{"compound": "the 180° domain wall on (10-10) in wurtzite CuI", "system": "the zigzag inversion boundary IDB*, at +3% biaxial strain across the polar axis", "method": "LDA on r2SCAN+rVV10 geometries", "remark": "not checked against measurements; the functionals may have ended in unlike forms of the wall", "domain wall energy [mJ/m²]": 51.1}